DFT results

According to DFT-HSE06, interstitial N in HfZrO4 (space group Pc) (net spin 0 μB at charge +3 and 1 μB at charge +2, in a metastable form at charge +3) (remark: the host also self-traps holes; such barriers missed their lab check, and real ones can be far lower) has a classical barrier for hole capture at charge state +2 (configuration-coordinate diagram) of 0.02 eV and a ΔE_b for h⁺ capture (Marcus), initial charge state +2 of 0.02 eV.

According to DFT-HSE06, a pair made of the H interstitial and a W-for-Hf substitution (H_i–W_Hf) in m-hafnium dioxide (net spin 1 μB at charge +2 and 2 μB at charge +1, in a metastable form at charge +1) (remark: the pair isn't bound at some charges; the host also self-traps holes; such barriers missed their lab check, and real ones can be far lower) has a ΔE_b for h⁺ capture (Marcus), initial charge state +1 of 1.35 eV.

At the r²SCAN+rVV10 level, the reaction O-Sn(NMe2)2(OH)* + H2O → O-Sn(NMe2)(OH)2* + HNMe2 (co-reactant's ligand exchange; following O-H* + Sn(NMe2)4 → O-Sn(NMe2)3* + HNMe2 and then O-Sn(NMe2)3* + H2O → O-Sn(NMe2)2(OH)* + HNMe2; the grafted Sn is bonded to one O of the surface) on α-cristobalite SiO2(101) with 4.9 single silanols per nm² (1.63 nm² cell) shows a highest occupied level of the slab relative to the vacuum level before the reaction of -5.57 eV, a position of the initial slab's lowest empty electronic state relative to E_vac of -2.01 eV and a change in outward electric dipole moment per cell on forming the activated complex from the unreacted surface of 0.11 e Å.

According to optB88-vdW on rev-vdW-DF2 geometries, an ordered monolayer of the carboxylic acid C11H5F17O2 (R-COOH → RCOO* + H*, R = 1H,1H,2H,2H-perfluorodecyl, H* on a surface anion) on unpassivated (110) face of rutile-structured TiO2 (remark: this kind of calculation missed its lab check; sensitive to the slab's thickness; at one density or more, protons moved, so the layer isn't quite the equation's product) has an optimal packing density among 2.09, 2.61 and 3.49 (lowest energy per molecule) of 2.61 molecules/nm².

According to HISS, Au on Si's site next to Ge on Si's site in diamond cubic Si (space group Fd-3m) (net spin 3 μB at charge 0 and 2 μB at charge -1, in a metastable form at charge -1) (remark: the spin is unsure; the pair isn't bound at some charges; such barriers missed their lab check, and real ones can be far lower) has a nonradiative electron capture barrier in the Marcus approximation, charge state 0 before capture of 0.14 eV and a ΔE_b for h⁺ capture (Marcus), initial charge state -1 of 0.89 eV.

At the DFT-r2SCAN level, a Ca-for-Ce substitution (CaCe) in ceria (cerium(IV) oxide) shows a distance between Ca and its nearest neighbor O in the +1 charge state of 2.26 Å and a Ca displacement from the ideal lattice site, charge state +1 of 0.35 Å.

According to r²SCAN-D4/SMD//B3LYP-D4, the O–O-preserving pathway for Sn–N cleavage by H2O2(aq) in a Sn(OH)3-NHSn(OH)3 cluster representing the oxidized surface of tin nitride (3 further explicit waters, etchant at 1 mol/L, a path on which the metal first binds the new group) (remark: this method missed its lab check; the metal has fewer neighbors than in many solids, so may react far more easily than its film; the metal may hold too few waters; ωB97M-V's barriers on metals are below measured ones; forms with a further bridge, which can be much lower, were left out) has a ΔG‡(25 °C, largest rise from reactants or any earlier minimum) of 58.6 kJ mol⁻¹ and a log₁₀(k_TST/s⁻¹) per bond (25 °C, [etchant] = 1 M) of 2.5.

At the DFT-r2SCAN level, interstitial He in Al (space group Fm-3m) (another low site, He next to 4 Al, 1.72 Å from the nearest ideal Al site) shows a smallest ħω of the three localized He modes in a rigid host lattice of 40 meV, an energy quantum of the second-highest of the three localised helium vibrations with the host held fixed of 40 meV and an energy of the highest of the three local vibrational modes of He in a frozen host lattice of 40 meV.

At the DFT-HSE06 level, Ti on Si's site next to interstitial O in 4H-SiC (space group P63mc) (4H polytype, charge -1, spin 1/2, on the quasi-cubic site of Si, about Cs symmetry, nucleus: Ti with 1 O at 1.95 Å and 4 C at 2.03 to 2.08 Å, part of the defect and with the most spin) (remark: transition-metal guests' couplings missed their lab check; this charge is never the stable one; sensitive to the k-mesh; rough, as it's sensitive to the k-mesh; the orbital term is left out, and may be large) shows an A_dip(⁴⁷Ti) (A∥ = A_iso + 2A_dip) of -10.5 MHz.

At the DFT-r2SCAN level, interstitial O near the Si(111)/SiO2 interface (0.4 Å into the Si from interface 2, bonded to 2 Si at charge 0, Fermi level at the VBM of Si, against O2 molecules) (remark: one site in one model; not checked against measurements) shows a defect formation energy E_f for q = 0 of -3.71 eV.

According to DFT-r2SCAN, the bound P–vacancy pair, with the vacancy on the Ni site, in dinickel silicide (Ni2Si) (space group Pnma) (the lowest of the inequivalent Ni sites, P next to 8 Ni, one Si atom moved from its own site to a site of Ni, including the vacancy's formation, P taken from P2 gas, removed Ni referred to the pure element) (remark: not checked against measurements) has a solution energy without ZPE correction of 1.08 eV and a ZPE-corrected solution energy of 1.12 eV.

According to rev-vdW-DF2, the reaction Ru(acac)2(CO)2* → Ru(acac)2(CO)* + CO* on Al-terminated RuAl(100) precovered with 1.9 acac per nm² (1.61 nm² cell, acac: acetylacetonate) (remark: this method missed its lab check on clean surfaces' barriers) has an E_TS(covered) − E_TS(clean), both relative to the gas phase of -0.43 eV.

According to PBE0-D3(BJ)//ωB97X-D3(BJ), the gas-phase ion-pair formation e⁻ + V(NtBu)Cl3 → V(NtBu)Cl2⁺ + Cl⁻ + e⁻ (remark: not checked against measurements) has a thermodynamic threshold energy at 0 K of 8.44 eV.

At the harmonic transition-state theory on RPBE//rev-vdW-DF2 level, the reaction Rh(C2H4)2(acac)* → Rh(C2H4)(acac)* + C2H4* on Rh(111) precovered with 5.1 C2H5 per nm² (1.57 nm² cell, acac: acetylacetonate) (remark: the barrier may be too high, as the path starts above the reactants' lowest state; no saddle, and the path may rise further; may be too fast, as any rise to the separated fragments isn't counted) shows a log10 of the unblocked reaction probability per gas-surface encounter at 300 °C (no blocking by the layer) of -32.3.

At the DFT-PBEsol level, randomly placed Mg atoms on Ru sites in Ru (space group P63/mmc) (6.2 per 100 lattice sites) shows a closest Mg···Mg contact of 2.69 Å, a smallest separation between any magnesium atom and its nearest ruthenium neighbour of 2.64 Å and a closest Ru···Ru contact of 2.53 Å.

At the ωB97M-V/C-PCM//B3LYP-D4 level, the aqueous cleavage of the B-O bond of [BF3-OSiH3]⁻ (a cluster model of borosilicate glass) by water (3 further explicit waters, in pure water, direct path with no adduct) (remark: this method missed its lab check; the change with temperature is unreliable) shows a log10 of the pseudo-first-order Eyring rate constant per bond in s⁻¹ at 80 °C in pure water of -12.3 and a log10 of the pseudo-first-order Eyring rate constant per bond in s⁻¹ at 160 °C in pure water of -8.8.

At the DD-PBE0 on HSE06 geometries level, a Co-for-Al substitution (CoAl) in 2H-aluminum nitride (charge -2, spin 1, about C1 symmetry, nucleus: Co with 4 N at 2.06 to 2.14 Å, part of the defect and with the most spin) (remark: transition-metal guests' couplings missed their lab check; the orbital term is left out, and may be large) shows an isotropic hyperfine coupling constant of ⁵⁹Co of -132 MHz and a ⁵⁹Co dipolar hyperfine term A_dip (A_∥ = A_iso + 2A_dip) of -13.3 MHz.

At the HSE06 on r²SCAN geometries level, an O atom (bonded to 3 Ga; 3.84 Å from the defect) at an O vacancy (charge 0; the missing O was bonded to 1 In and 2 Ga; nearest metals Ga at 1.5 Å, In at 1.8 Å, Ga at 2.3 Å, Ga at 3.2 Å and Ga at 3.4 Å) in amorphous indium-gallium oxide (1:5 In:Ga) (remark: such values missed their lab check; a learned potential made the glass) shows a ¹⁷O quadrupole coupling C_Q (eQV_zz/h) of 6.85 MHz.

According to DFT-r2SCAN, a Zn atom (bonded to 4 O; 3.27 Å from the defect) at an O vacancy holding two H (charge +2; as one H on metal and a hydroxyl; the missing O was bonded to 4 Zn; nearest metals Zn at 1.9 Å, Zn at 1.9 Å, Zn at 2.1 Å, Zn at 3.2 Å and Zn at 3.4 Å) in amorphous indium-zinc oxide (1:3 In:Zn) (remark: not checked against measurements; a learned potential made the glass; without the cell's charged background, about 0.2 eV higher per unit of positive charge; with the core hole its sign may differ) has an initial-state Zn 1s binding energy relative to the average for zinc in the defect-free film of -0.14 eV and a Zn 1s binding energy shift without final-state effects, relative to the same atom in the absence of the defect of 0.11 eV.

At the DFT-r2SCAN level, gallium-doped InP (F-43m) with a dopant concentration of 6.1×10²⁰ atoms/cm³ (3.12% of the indium replaced) (periodic array of neutral dopants, at the undoped r2SCAN+rVV10 lattice, no spin-orbit coupling) (remark: not checked against measurements) shows a valence-band shift ΔE_v relative to the undoped crystal, aligned at the host cores of -0.007 eV, a spectral weight retained by the valence band edge of 99 %, a fraction of the valence band edge state on gallium of 0.5 %, a change in CBM energy due to doping, with the host atom cores as reference of -0.031 eV, a spectral weight retained by the conduction band edge of 99 % and a Ga-projected weight of the conduction-band edge of 2.1 %.

At the DFT-HSE06 level, an N dangling bond (backed by three Ga) with added H near the interface of HfO2 on GaN(0001) (1.2 Å into the GaN from interface 2, the N face, (000-1), of GaN against HfO2) (remark: one site in one model; a lower structure may be missing; not checked against measurements) shows a ΔE(passivation) with H2 molecules as the source or sink of atoms, for ε_F at midgap in GaN (negative values exothermic) of -1.53 eV.

According to rev-vdW-DF2, the C(CO)CHCHCHCH ring adsorbed on Pt(111) has a shortest adsorbate-to-substrate C–Pt bond distance of 2.00 Å, an O–C bond length in the adsorbate of 1.20 Å and a r_max(C–C), adsorbate-internal bonds of 1.51 Å.

At the DFT-r2SCAN level, an O atom (bonded to 3 Ga; 3.19 Å from the defect) at an O vacancy holding two H (charge 0; as two H on metals; the missing O was bonded to 3 Ga; nearest metals Ga at 1.7 Å, Ga at 1.9 Å, Ga at 2.1 Å, Zn at 2.9 Å and Ga at 3.0 Å) in amorphous gallium-zinc oxide (5:1 Ga:Zn) (remark: such values missed their lab check; a learned potential made the glass) shows a ¹⁷O quadrupole coupling C_Q (eQV_zz/h) of 5.93 MHz and an electric field gradient asymmetry parameter of 0.37.

According to TASK, gallium substituting for silicon near the interface of amorphous SiO2 on amorphous InGaZnO4 (0.1 Å into the amorphous SiO2 from interface 1, at a site bonded to 4 O) (remark: one site in one model; shallow levels aren't counted) has a preferred charge state for a Fermi level at the valence band top of amorphous InGaZnO4 of 0.00 e and a defect charge state with the Fermi level at the conduction band edge of amorphous InGaZnO4 of -1 e.

According to LAK on r²SCAN geometries, an O atom (neighbours Ga at 1.84 Å (which has 4 O), Ga at 1.85 Å (3 O), Zn at 1.94 Å (4 O); 5.02 Å from the defect) at an O vacancy holding one H (charge 0; as H on metal; the missing O was bonded to 2 In and 2 Zn; nearest metals Zn at 1.8 Å, In at 2.1 Å, Zn at 2.5 Å, In at 2.5 Å and Zn at 3.7 Å) in amorphous In-Ga-Zn oxide (In:Ga:Zn = 3:1:1) (remark: not checked against measurements; a learned potential made the glass; it may ionize in a larger cell; this form is never the stable one in HSE06) has a ¹⁷O Fermi contact term of -93.0 MHz, a smallest-magnitude ¹⁷O A-tensor principal component of -85.0 MHz, a ¹⁷O hyperfine tensor eigenvalue of second-largest magnitude of -85.0 MHz and a ¹⁷O hyperfine principal value (largest in magnitude) of -110 MHz.

At the RPBE on rescaled r²SCAN geometries level, the bound N–vacancy pair, with the vacancy on the Mo site, in dimolybdenum carbide (Mo2C) (space group Pbcn) (N next to 5 Mo, host C displaced off the lattice sites) (remark: not checked against measurements; the lowest interstitial has a host atom off its site, which may take a high barrier to reach; in the undisturbed crystal it would dissolve less, bind to vacancies more strongly and perhaps move faster) shows an E_b of interstitial N to the vacancy (no ZPE, E_b > 0 for attraction) of 1.01 eV and a N–vacancy binding energy (relative to interstitial N, positive for attraction, with r2SCAN ZPE correction) of 1.01 eV.

According to HSE06-D3(BJ)//r²SCAN+rVV10, the reaction Pb* + 2 F* + 2 Al(CH3)3(g) → Pb vacancy + Pb(CH3)2(g) + 2 AlF(CH3)2(g) at a top Pb atom (originally bonded to 7 F) on β-PbF2 (111) surface (1.35 nm² cell) (remark: r2SCAN+rVV10 missed its lab check on which materials etch; may include a rearrangement of the surface; the vacancy's form may be peculiar to r2SCAN+rVV10) has an overall reaction energy per atom removed of 1.92 eV.

According to ωB97M-V//r²SCAN+rVV10, the etch reaction SnF4(s) + en(g) → SnF4(en)(g) (en = ethylenediamine) of bulk solid phase of SnF4 (space group I4/mmm) (remark: only r2SCAN+rVV10 has a lab check's verdict) has an overall reaction energy per atom removed of -0.40 eV.

At the r²SCAN+rVV10 level, initially bare NbN(100), after replacing 10.3 N per nm² by 3 F each (0.78 nm² cell) (remark: a rebuilt layer, which a real surface needn't reach; the slab may be too thin) shows an average Bader charge on added F atoms coordinated to 2 Nb of -0.69 e and an average F–Nb bond length of added F bonded to 2 Nb of 2.077 Å.

According to DFT-r2SCAN, a vanadium-for-Zn substitution in wurtzite zinc(II) oxide (space group P6_3mc) (net spin 1 μB at charge +2 and 2 μB at charge +1) (remark: from an extrapolated curve; such barriers missed their lab check, and real ones can be far lower) has a classical barrier to electron trapping by the defect in charge state +2, from configuration-coordinate curves of 0.06 eV, a nonradiative electron capture barrier in the Marcus approximation, charge state +2 before capture of 0.06 eV and a ΔE_b for h⁺ capture (Marcus), initial charge state +1 of 0.00 eV.

According to optB88-vdW//rev-vdW-DF2, Ir(acac)3* ⟶ Ir(CH3C(O)CC(CH3)O)(acac)2* + H* over Ir(211) at a precoverage of 5.5 O nm⁻² (1.82 nm² cell, acac: acetylacetonate) (remark: the same calculation in rev-vdW-DF2 missed its lab check on clean surfaces' barriers; the layer rearranges into a higher form than its reference, and a lower one may exist; the search may have missed a lower arrangement of the layer) has a transition-state energy relative to the adsorbed reactant of 1.27 eV and an E_TS(covered) − E_TS(clean), both relative to the gas phase of 1.53 eV.

At the DFT-r2SCAN level, a pair made of the H interstitial and a Be-for-B substitution (H_i–Be_B) in zinc-blende boron nitride (charge 0) (remark: such values missed their lab check) shows a nitrogen 1s initial-state core-level shift (CLS) in binding energy with respect to the pristine crystal, for the one atom with the lower value among 2 inequivalent types 1.5 Å from the center of the defect of -0.44 eV, an initial-state N 1s core-level binding energy shift relative to the pristine crystal for an atom 1.5 Å from the defect center (higher value of 2 inequivalent site types at that distance) of 0.74 eV, a ΔE_B(N 1s) relative to the perfect crystal (initial state, mean of 2 atoms 1.9 Å from the defect centre) of -0.86 eV and a ΔE_B(N 1s) relative to the perfect crystal (initial state, mean of 2 atoms 2.7 Å from the defect centre) of 0.11 eV.